Calculated properties

## NaTlS (P4/nmm)
vdW-DF2 results
formation energy: -0.88 eV/atom